S-site-doped 2H-WS2 (P63/mmc) with an atomic ratio Cl/(S + Cl) of 1% (3.7×10²⁰ cm⁻³), bulk layered crystal, periodic array of neutral dopants, at the undoped r2SCAN+rVV10 lattice, site symmetry 3m / r²SCAN+rVV10 (remark: not checked against measurements) / mean nearest-neighbor distance of Cl: 2.506 Å / displacement of Cl from the lattice site: 0.11 Å / mean nearest-neighbor distance of the replaced atom in the undoped host: 2.409 Å
β-Ga2O3 (C2/m) with Cl on 1.67% of the O sites (9.5×10²⁰ cm⁻³), periodic array of neutral dopants, site beside 3 Ga (1 of them tetrahedral), at the undoped r2SCAN lattice, site symmetry m / r²SCAN (remark: not checked against measurements) / mean nearest-neighbor distance of Cl: 2.349 Å / shortest nearest-neighbor distance of Cl: 2.285 Å / longest nearest-neighbor distance of Cl: 2.381 Å / displacement of Cl from the lattice site: 0.37 Å / mean nearest-neighbor distance of the replaced atom in the undoped host: 1.909 Å
β-Ga2O3:Cl (C2/m) with [Cl] = 1.6×10²¹ cm⁻³ (2.78% of the O sites), periodic array of neutral dopants, site beside 3 Ga (1 of them tetrahedral), at the undoped r2SCAN lattice, site symmetry m / r²SCAN (remark: not checked against measurements) / mean nearest-neighbor distance of Cl: 2.348 Å / shortest nearest-neighbor distance of Cl: 2.292 Å / longest nearest-neighbor distance of Cl: 2.376 Å / displacement of Cl from the lattice site: 0.39 Å / mean nearest-neighbor distance of the replaced atom in the undoped host: 1.909 Å / mean linear lattice strain if the cell were freed: 0.843 %